{"formula": "trigonal Ni2Al3", "sg": "P-3m1, #164", "case": "vacancy-assisted Zn migration, occupying the Al lattice site, associated with a missing Al atom", "xc": "RPBE on r2SCAN geometries", "remark": "not checked against measurements; an upper bound; activation energies built on it missed their lab check", "E_m in the (001) plane [eV]": 0.67, "E_m (3D), upper bound [eV]": 1.00, "highest saddle-point energy for solute jumps, relative to the most stable solute–vacancy pair [eV]": 0.51}
{"formula": "hexagonal V2AlC", "sg": "P6_3/mmc, #194", "case": "Ni interstitial migration", "xc": "r2SCAN meta-GGA", "remark": "not checked against measurements", "E_m in the (001) plane [eV]": 0.76, "E_m (3D), upper bound [eV]": 6.18, "transition-state solution energy of Ni, highest saddle, vs. elemental bulk Ni [eV]": 2.20}
{"formula": "diffusion of the pair of substitutional Cl and a vacancy on Si sites in bulk C54 TiSi2", "xc": "r2SCAN meta-GGA", "remark": "this method missed its lab check", "activation barrier for migration [eV]": 1.16}
{"formula": "tetragonal ZrSiO4", "sg": "I4_1/amd, #141", "case": "Ni interstitial migration, path: the lowest for long-range travel along one line, charge +2", "xc": "r2SCAN meta-GGA", "remark": "not checked against measurements", "migration energy ΔE_m [eV]": 0.78, "volume of migration, defined as +∂E_m/∂p [Å³]": 2.5}
{"formula": "IrSi", "sg": "Pnma", "case": "Ta migration by the vacancy mechanism, on Ir's site, paired with a vacancy of Ir, axes b < a < c", "xc": "RPBE on r2SCAN geometries", "remark": "not checked against measurements; an upper bound; activation energies built on it missed their lab check", "E_m along [010] [eV]": 2.97, "in-plane (100) migration barrier, upper bound [eV]": 3.28, "E_m (3D), upper bound [eV]": 3.39, "highest saddle-point energy for solute jumps, relative to the most stable solute–vacancy pair [eV]": 2.94}
{"formula": "hexagonal TaN", "sg": "P-6m2, #187", "case": "vacancy-assisted Zn migration, occupying the N lattice site, associated with a missing N atom", "xc": "optB86b-vdW on r2SCAN geometries", "remark": "not checked against measurements; activation energies built on it missed their lab check", "E_m in the (001) plane [eV]": 3.34, "E_m (3D), upper bound [eV]": 5.60, "highest saddle-point energy for solute jumps, relative to the most stable solute–vacancy pair [eV]": 1.12}
{"formula": "TaB2", "sg": "P6/mmm", "case": "Cr migration by the vacancy mechanism, on Ta's site, paired with a vacancy of Ta", "xc": "r2SCAN meta-GGA", "remark": "not checked against measurements; the ideal crystal is unstable in this method; activation energies built on it missed their lab check", "E_m in the (001) plane [eV]": 5.49, "E_m (3D), upper bound [eV]": 8.28, "highest saddle-point energy for solute jumps, relative to the most stable solute–vacancy pair [eV]": 2.74}
{"formula": "orthorhombic ZrSi2", "sg": "Cmcm, #63", "case": "Mg interstitial migration, unit cell chosen so that c < a < b", "xc": "optB86b-vdW on r2SCAN geometries", "remark": "not checked against measurements", "E_m in the (010) plane [eV]": 1.24, "activation energy for migration in three dimensions [eV]": 1.96, "transition-state solution energy of Mg, highest saddle, vs. elemental bulk Mg [eV]": 4.48}